DFT results

HISS predicts that rock-salt scandium monoselenide(110) (film thickness 9.5 Å) (remark: doubtful: it includes the strain energy of another functional's geometry) has a surface energy of 0.84 J/m2. GGA-PBEsol predicts that Pt7Ag5 (P2/m, monoclinic) has a density of states within about 0.4 eV of the Fermi level of 0.864 states/eV per atom. PET-OMat-S (machine-learned potential) gives Tl5BiSe4 (C2/m, monoclinic) a volume of 34.1 Å³/atom. MACE-MPA-0 (machine-learned potential) gives SrTaNO2 (Pmc21) a shear modulus (Hill average) of 84.91 GPa, a Young's modulus (Hill average) of 212.7 GPa, a Poisson's ratio (Hill average) of 0.253, a longitudinal speed of sound in a polycrystal of 5.774 km/s, a transverse speed of sound in a polycrystal of 3.322 km/s and an elastic Debye temperature of 460.4 K. GGA-PBEsol predicts that a neutral vacancy on the Pt sublattice (V_Pt) (site 6 of 7) in Pt13Ag3 (Amm2, orthorhombic) (32-atom simulation cell) has a density of states within about 0.4 eV of the Fermi level of 1.228 states/eV per atom. OFR2 predicts that VRh3(0001) (P6_3/mmc, hexagonal) (film thickness 12.8 Å) has a theoretical band gap of 0.00 eV. rVV10 gives Ta substituting for Nb (site 1 of 2) in NbS3-I (P-1) (1 in 8) a substitution energy of 0.23 eV. MS-PBEl predicts that a neutral vacancy on the Pd sublattice (V_Pd) in Zr6PdIn (Pm-3, cubic) (supercell size: 32 atoms, reference: pure elements) (remark: doubtful: it includes the strain energy of another functional's geometry) has a formation energy of 4.00 eV. DFT-LDA predicts that a neutral vacancy on the Al sublattice (V_Al) (site 2 of 2) in Sc5Al3N8 (P4mm, tetragonal) (32-atom simulation cell) has a largest spin moment on one atom of 0.135 μB. MS1 predicts that TaNbW2(110) (Fm-3m, cubic) (film thickness 6.8 Å) has a density of states within about 0.2 eV of the Fermi level of 0.976 states/eV per atom. r²SCAN predicts that a neutral P vacancy (site 4 of 4) in In2GaBP4 (Pm) (32-atom cell) has a mean outward shift of the defect site's first shell of neighbours of 0.287 Å and a largest shift of a host atom of 0.698 Å. r²SCAN gives MgLaNi2Ga2 (P-3m1) a density of states within about 0.2 eV of the Fermi level of 0.569 states/eV per atom. GGA-PBEsol gives Zr2PbO2 (I4/mmm, tetragonal) an elastic constant C33 of 205.8 GPa, an elastic constant C44 of 62.91 GPa and a Poisson's ratio (Hill average) of 0.348. mBEEF predicts that CdZn3Se2Te2(010) (Cm, monoclinic) (film thickness 10.5 Å) has an ionization energy of 5.87 eV. r²SCAN predicts that Cd replacing In (Cd_In) (4-fold site) in In5S8 (I-4m2, tetragonal) (1 out of 10) has a density of states within about 0.4 eV of the Fermi level of 0.818 states/eV per atom. MS-B86bl gives TiCrC(11-20) (R3m, rhombohedral) (film thickness 8.9 Å) a work function of 3.05 eV. MACE-MPA-0 (machine-learned potential) gives Ta3NbCr4B8 (Cm, monoclinic) a shear modulus (Hill average) of 175.2 GPa, a Young's modulus (Hill average) of 437.3 GPa, a highest zone-centre vibration of the computed cell of 731.0 cm⁻¹, an energy of mixing from NbCrB2 and TaCrB2 in the Amm2 structure of -0.704 meV/atom, a Poisson's ratio (Hill average) of 0.248 and a longitudinal speed of sound in a polycrystal of 7.354 km/s. PET-OMat-S (machine-learned potential) gives a neutral S vacancy (site 1 of 4) in W3VS4Se4 (P3m1) (36-atom cell, from the pure elements) (remark: doubtful: it includes the strain energy of another functional's geometry) a formation energy of 3.25 eV. r2SCAN+SOC gives a neutral Ga-on-Al antisite (site 2 of 2) in InGa3Al2Sb6 (C2) (36-atom cell, from the pure elements) (remark: doubtful: it includes the strain energy of another functional's geometry) a formation energy of 0.08 eV. optB88-vdW gives Sc2Ir6B (Fm-3m, cubic) (remark: doubtful) a density of states within about 0.4 eV of the Fermi level of 0.457 states/eV per atom. SOGGA predicts that ScTeSe(010) (Cmcm, orthorhombic) (film thickness 21.7 Å) (remark: doubtful: it includes the strain energy of another functional's geometry) has a surface energy of 0.64 J/m2. r²SCAN predicts that ScPd4ZnInGa (Immm) has a density of states within about 0.4 eV of the Fermi level of 0.348 states/eV per atom and an energy of mixing from ScPd4ZnGa2 and ScPd4ZnIn2 in the Immm structure of 6.297 meV/atom. r²SCAN gives Si8C7Ge (Pmm2, orthorhombic) a density of states within about 0.4 eV of the Fermi level of 0.063 states/eV per atom. DFT-LDA gives a neutral vacancy on the As sublattice (V_As) (site 2 of 4) in GaAl3As4 (R3m, rhombohedral) (32-atom supercell under -2% (0001) biaxial strain ({111} of the parent cubic lattice), pure-element chemical potentials) (remark: doubtful: it includes the strain energy of another functional's geometry) a formation energy of 3.76 eV. PET-OMat-S (machine-learned potential) gives Fe substituting for Be in BeTe (F-43m) (1 in 16) a substitution energy of 1.60 eV. mBEEF predicts that TiMoAl2(010) (Imm2, orthorhombic) (film thickness 12.6 Å) has a density of states within about 0.2 eV of the Fermi level of 0.665 states/eV per atom. GGA-PBEsol gives a slab cut parallel to the (100) plane of Fe5Pt5Pd2 (thickness: approx. 12 Å, indexing: ordered cell) a work function of 4.87 eV. r2SCAN+D3(BJ) gives P replacing Te (P_Te) in Hf3S3Se2Te (P3m1, trigonal) (1 out of 4) a density of states within about 0.4 eV of the Fermi level of 0.107 states/eV per atom. r²SCAN gives CaIn2Ir4Sn4 (I-42m, tetragonal) a lattice constant a of 6.998 Å, a lattice constant c of 9.658 Å, a density of 10.63 g/cm³, a mean distance to the nearest neighbour of 2.665 Å and a shortest distance between two atoms of 2.565 Å. GGA-PBEsol gives MgFeAlO4 (Imma, orthorhombic) a theoretical widest gap near the Fermi level of 1.252 eV and a theoretical gap between filled and empty levels of 1.252 eV. SG4 predicts that Pb3CdS4(100) (Imm2, orthorhombic) (film thickness 8.1 Å) has an ionization energy of 4.74 eV. r²SCAN gives Mg4AgAu5InHg (P2/m) a density of 11.40 g/cm³, a mean distance to the nearest neighbour of 2.778 Å, a lattice constant a of 5.776 Å, a lattice constant b of 4.701 Å, a lattice constant c of 8.077 Å and a β of the conventional cell of 90.47 °.